First-principles data

Formula & Symmetry & System & Functional & Remark & Result \\
\hline
Zr₃Ti₆CN₂ & #12 & (001) biaxial strain, ε∥ = +2.4%, ε⊥ = 0 & r2SCAN+SOC & - & average DOS within approximately ±0.4 eV of the Fermi level 0.678 states/eV per atom; total energy per atom referenced to zero strain 17.89 meV/atom; average in-plane normal stress (+ tensile, − compressive) 7.334 GPa \\
Ti2NbZn & Cmmm & - & SG4 & - & average DOS within approximately ±0.4 eV of the Fermi level 1.212 states/eV per atom \\
Cu₂HgSnSe₂Te₂ & #5 & - & r2SCAN+SOC & - & average DOS within approximately ±0.4 eV of the Fermi level 0.100 states/eV per atom \\
Re4S3Se5 & P3m1 & on the lattice of W4S3Se5 & rev-vdW-DF2 & - & average DOS within approximately ±0.4 eV of the Fermi level 0.901 states/eV per atom; maximum local spin moment 0.000 Bohr magnetons \\
TaSn₃S₅Se₃ & #6 & - & BEEF-vdW & doubtful: it relaxed to a cell whose proportions differ from the given one's by over 8% & average DOS within approximately ±0.4 eV of the Fermi level 0.183 states/eV per atom \\
Ta₃TiV₂C₆ & #156 & - & PBEsol & - & average DOS within approximately ±0.4 eV of the Fermi level 0.396 states/eV per atom; shear modulus (VRH average) 216.3 GPa; aggregate Young's modulus Y (VRH) 529.5 GPa; C11 598.9 GPa; C12 162.8 GPa; C13 200.8 GPa \\
PdAl & #166 & - & HISS & - & average DOS within approximately ±0.4 eV of the Fermi level 0.251 states/eV per atom; Γ-point frequency of the computational cell's topmost phonon branch 275.1 cm⁻¹ \\
Rh₃Pd₃Zn₃InGa₂ & #35 & P = 4 GPa & HSEsol & - & average DOS within approximately ±0.4 eV of the Fermi level 0.240 states/eV per atom \\
Sc3SiTeSe & Imm2 & - & HISS & - & average DOS within approximately ±0.4 eV of the Fermi level 0.290 states/eV per atom; enthalpy of mixing ΔH_mix from the Immm end members Sc₃SiSe₂ and Sc₃SiTe₂ 22.72 meV/atom \\
Hf4VS6Se4 & P3m1 & on the lattice of Hf4ZrS6Se4 & HSE06+D3(BJ) & - & average DOS within approximately ±0.4 eV of the Fermi level 0.114 states/eV per atom; spin polarization around the Fermi energy 73.53 %; maximum local spin moment 1.732 Bohr magnetons \\
Nb2VMo & C2 & - & PBEsol & - & average DOS within approximately ±0.4 eV of the Fermi level 1.095 states/eV per atom; Γ-point frequency of the computational cell's topmost phonon branch 253.9 cm⁻¹; enthalpy of mixing ΔH_mix from the Immm end members V₃Mo and Nb₃Mo 35.96 meV/atom \\
TiCrSe₂ & #162 & - & PBEsol+SOC & doubtful & average DOS within approximately ±0.4 eV of the Fermi level 0.727 states/eV per atom; maximum local spin moment 3.047 Bohr magnetons; magnitude of the largest atomic orbital magnetic moment 0.019 Bohr magnetons \\
ZrTiZn₁₀ & #12 & - & PBEsol & - & average DOS within approximately ±0.4 eV of the Fermi level 0.418 states/eV per atom; shear modulus (VRH average) 53.63 GPa; aggregate Young's modulus Y (VRH) 137.4 GPa; Γ-point frequency of the computational cell's topmost phonon branch 255.2 cm⁻¹; enthalpy of mixing ΔH_mix from the Cmmm end members ZrZn₅ and TiZn₅ 6.065 meV/atom; ν (Hill average) 0.281 \\
NbTa2C3 & C2/m & - & HSE06 & - & average DOS within approximately ±0.4 eV of the Fermi level 0.270 states/eV per atom; Γ-point frequency of the computational cell's topmost phonon branch 694.0 cm⁻¹ \\
W₂NbCN₂ & #44 & - & N12 & - & average DOS within approximately ±0.4 eV of the Fermi level 0.361 states/eV per atom \\
Mg₃MnFe₂Pt₆ & #65 & - & BEEF-vdW & not the ground state & average DOS within approximately ±0.4 eV of the Fermi level 0.563 states/eV per atom; spin polarization around the Fermi energy -46.10 %; maximum local spin moment 3.830 Bohr magnetons; enthalpy of mixing ΔH_mix from the P4/mmm end members MgFePt₂ and MgMnPt₂ 8.453 meV/atom \\